According to GGA-PBEsol, cubic CoPd3Si8 (Pm-3m, no. 221) has a ρ of 5.61 g/cm^3 and an electronic density of states at the Fermi level N(E_F) of 0.26 per eV per atom.
According to r²SCAN, PrTaO4 (P21/c) has a shear modulus of 48 GPa and an E of 130 GPa.
At the r²SCAN level, the (112) surface plane of tetragonal NdCo9Si4 (I4/mcm, no. 140) shows a γ_surf of 2.27 J/m².
At the r²SCAN level, hexagonal HoCu4Be (P-6m2, no. 187) shows a heat of formation of -0.18 eV per atom.
At the r²SCAN level, hexagonal Nb4AlC2 (P63/mmc, no. 194) shows a ρ of 6.98 g/cm^3, an energy above the lowest-energy combination of other phases of -5 meV per atom, a crystal binding energy relative to isolated atoms of 6.97 eV per atom and an electronic density of states at the Fermi level N(E_F) of 0.25 per eV per atom.
According to r2SCAN+rVV10, hexagonal Zr3AsTe3 (P63/m, no. 176) has a ρ of 6.04 g/cm^3, an energy above the lowest-energy combination of other phases of 16 meV per atom, a crystal binding energy relative to isolated atoms of 5.22 eV per atom and an electronic density of states at the Fermi level N(E_F) of 0.52 per eV per atom.
According to r²SCAN, pyrochlore bismuth ruthenium oxide has a volume per atom of 12.6 Å³ per atom.
According to r2SCAN+rVV10, the (001) surface plane of orthorhombic La5As4Se (Immm, no. 71) has a γ_surf of 1.03 J/m².
At the HSE06 level, orthorhombic ordered Mg0.25Zn0.75O (Pmc21, no. 26) shows a net spin moment of 0.00 μ_B/atom.
At the the study of doping limits (r2SCAN+rVV10, against HSE06's band edges) level, SnGeTe3 (P21/c) shows an E_CBM − E_pin for n-type doping of -0.27 eV.
According to r2SCAN+U, triclinic CaZn15V16O48 (P1, no. 1) has a shear modulus of 47 GPa and an E of 129 GPa.
At the r²SCAN level, tetragonal Ag2CdSiTe4 (I-42m, no. 121) shows a shear modulus of 15 GPa and an E of 39 GPa.
According to DD-r2SCANH with spin-orbit coupling, monoclinic BiScO4 (P2/c, no. 13) has a theoretical band gap of 3.09 eV.
At the r²SCAN level, a neutral Sr vacancy (VSr) in monoclinic Sr2Pd2In (C2/c, no. 15) (in the strontium-rich limit) shows a defect formation enthalpy ΔH_f of 2.32 eV.
At the HSE06+D3 level, a neutral S vacancy (VS) in monoclinic Ag2MgSiS4 (Pc, no. 7) (in the sulfur-rich limit) shows a defect formation enthalpy ΔH_f of 2.86 eV.
According to r²SCAN, the (001) surface plane of tetragonal NaZnAs (P4/nmm, no. 129) has an IP of 2.51 eV.